Calculated properties

gaseous ZnEt2(PMe3), name: diethyl(trimethylphosphine)zinc by G0W0@ωB97X-D3(BJ)//ωB97X-D3(BJ) (remark: not checked against measurements) -> ionisation energy of occupied level 14, counted from the highest, degenerate levels grouped 15.2 eV, ionisation energy of occupied level 15, counted from the highest, degenerate levels grouped 15.2 eV, ionisation energy of occupied level 16, counted from the highest, degenerate levels grouped 15.3 eV, ionisation energy of occupied level 17, counted from the highest, degenerate levels grouped 15.3 eV, ionisation energy of occupied level 18, counted from the highest, degenerate levels grouped 15.8 eV, ionisation energy of occupied level 19, counted from the highest, degenerate levels grouped 18.2 eV
gaseous Si(nPr)F3, name: trifluoro(propyl)silane by G0W0@ωB97X-D3(BJ)//ωB97X-D3(BJ) (remark: not checked against measurements) -> ionisation energy of occupied level 14, counted from the highest, degenerate levels grouped 20.4 eV, ionisation energy of occupied level 15, counted from the highest, degenerate levels grouped 22.9 eV, ionisation energy of occupied level 16, counted from the highest, degenerate levels grouped 25.6 eV, ionisation energy of occupied level 17, counted from the highest, degenerate levels grouped 37.6 eV, ionisation energy of occupied level 18, counted from the highest, degenerate levels grouped 38.4 eV
gaseous Zn(MeCp)2, name: bis(methylcyclopentadienyl)zinc by G0W0@ωB97X-D3(BJ)//ωB97X-D3(BJ) (remark: not checked against measurements) -> ionisation energy of occupied level 14, counted from the highest, degenerate levels grouped 14.8 eV, ionisation energy of occupied level 15, counted from the highest, degenerate levels grouped 16.0 eV, ionisation energy of occupied level 16, counted from the highest, degenerate levels grouped 16.0 eV, ionisation energy of occupied level 17, counted from the highest, degenerate levels grouped 16.4 eV, ionisation energy of occupied level 18, counted from the highest, degenerate levels grouped 16.4 eV, ionisation energy of occupied level 19, counted from the highest, degenerate levels grouped 16.5 eV
gaseous GaMe2(NEt2), name: (diethylamido)dimethylgallium by G0W0@ωB97X-D3(BJ)//ωB97X-D3(BJ) (remark: not checked against measurements) -> ionisation energy of occupied level 14, counted from the highest, degenerate levels grouped 20.5 eV, ionisation energy of occupied level 15, counted from the highest, degenerate levels grouped 21.7 eV, ionisation energy of occupied level 16, counted from the highest, degenerate levels grouped 21.9 eV, ionisation energy of occupied level 17, counted from the highest, degenerate levels grouped 22.6 eV, ionisation energy of occupied level 18, counted from the highest, degenerate levels grouped 24.1 eV, ionisation energy of occupied level 19, counted from the highest, degenerate levels grouped 25.2 eV